PBE predicts that a neutral Hf vacancy defect (site 1 of 2) in Hf2MoO10W [Cm, no. 8] (pure-element reservoirs, 28-atom supercell) (remark: doubtful: it includes the strain energy of another functional's geometry) has an E_f of 13.93 eV.
PET-OMat-S+D3(BJ) (machine-learned potential) gives neutral antisite S on the Se sublattice (site 2 of 2) in ordered InSe0.5S0.5 [P3m1, no. 156] (pure-element reservoirs, 32-atom supercell) an E_f of -0.25 eV.
r2SCAN predicts that a neutral Ti vacancy defect in C2NbTi [P4/mmm, no. 123] (pure-element reservoirs, 32-atom supercell) has an E_f of 6.61 eV.
PBE gives neutral interstitial O in scheelite-type MoO4Sr (pure-element reservoirs, 24-atom supercell) an E_f of 1.36 eV.
PET-OMat-S (machine-learned potential) predicts that a neutral S vacancy defect (site 6 of 6) in CdMg2S6Zn3 [P3m1, no. 156] (pure-element reservoirs, 36-atom supercell) has an E_f of 3.52 eV.
PBEsol gives a neutral Mo-on-Ti antisite in TiMoN2 [Pmm2] (32-atom cell, from the pure elements) an E_f of 2.33 eV.
PBE predicts that a neutral Mo vacancy defect (site 2 of 2) in MoN [P6_3/mmc, no. 194] (32-atom supercell, N-rich conditions) has an E_f of -0.92 eV.
PBEsol predicts that a neutral Ru vacancy defect in IrNbRu2 [P4/mmm, no. 123] (pure-element reservoirs, 32-atom supercell) has an E_f of 2.70 eV.
LDA predicts that a neutral Be vacancy (site 1 of 5) in Be5O4S [R3m] (40-atom cell, from the pure elements) (remark: doubtful: it includes the strain energy of another functional's geometry) has an E_f of 4.18 eV.
MACE-MPA-0+D3(BJ) (machine-learned potential) gives a neutral O vacancy defect (site 3 of 4) in tohdite (Al5HO8) (pure-element reservoirs, 28-atom supercell) an E_f of 7.92 eV.
PET-OMat-S+D3(BJ) (machine-learned potential) gives a neutral Sc vacancy defect in AlN5Sc2Y2 [R-3m, no. 166] (pure-element reservoirs, 30-atom supercell) an E_f of 9.93 eV.
r2SCAN+rVV10 predicts that a neutral Sn vacancy defect (next to 6 Te) in GeSeSn2Te2 [P3m1, no. 156] (pure-element reservoirs, 24-atom supercell) (remark: doubtful: it includes the strain energy of another functional's geometry) has an E_f of 0.85 eV.
LDA gives a neutral Sn vacancy defect (next to 1 S and 5 Se) in S3Se5Sn2Zr2 [P1, no. 1] (pure-element reservoirs, 24-atom supercell) (remark: doubtful: it includes the strain energy of another functional's geometry) an E_f of 3.85 eV.
PET-OMat-S (machine-learned potential) predicts that neutral antisite Cd on the Zn sublattice in Cd2S3Zn [Cmc2_1, no. 36] (pure-element reservoirs, 24-atom supercell) has an E_f of 0.35 eV.
r2SCAN gives a neutral Ga vacancy defect in Cu2GaInO4 [C2/m, no. 12] (pure-element reservoirs, 32-atom supercell) (remark: doubtful) an E_f of 5.68 eV.
LDA predicts that a neutral Ge vacancy in rutile GeO2 [P42/mnm] (24-atom cell, Ge-rich) (remark: doubtful: it includes the strain energy of another functional's geometry) has an E_f of 12.43 eV.
PBE gives a neutral Hf vacancy defect in CHfNZr [P3m1, no. 156] (pure-element reservoirs, 36-atom supercell) (remark: doubtful: it includes the strain energy of another functional's geometry) an E_f of 6.30 eV.
PBEsol predicts that neutral interstitial Li in ordered Sn0.5Si0.5O2 [Cmmm, no. 65] (pure-element reservoirs, 24-atom supercell) has an E_f of 0.67 eV.
MACE-MPA-0 (machine-learned potential) gives a neutral S interstitial in defect chalcopyrite ZnGa2S4 [I-4] (35-atom cell, from the pure elements) an E_f of 1.90 eV.
rev-vdW-DF2 gives a neutral Mo vacancy defect (site 2 of 2) in Mo2SeTe7W2 [P3m1, no. 156] (pure-element reservoirs, 36-atom supercell) an E_f of 3.35 eV.
PET-OMAD-S+D3(BJ) (machine-learned potential) gives a neutral Zn vacancy defect (site 3 of 3) in ordered ZnS0.6Te0.4 [C2, no. 5] (pure-element reservoirs, 40-atom supercell) an E_f of 2.26 eV.
LDA gives neutral interstitial P in AlAsPSc [Pmn2_1, no. 31] (pure-element reservoirs, 32-atom supercell) (remark: doubtful: it includes the strain energy of another functional's geometry) an E_f of 0.94 eV.
SevenNet-0 (machine-learned potential) gives a neutral Y vacancy defect in A-type O3Y2 (biaxially strained by +1% in the (0001) plane, supercell of 30 atoms, oxygen-rich) an E_f of 3.38 eV.
PBE gives a neutral Zn vacancy defect in ordered Mg0.5Zn0.5O [R-3m, no. 166] (pure-element reservoirs, 32-atom supercell) an E_f of 4.58 eV.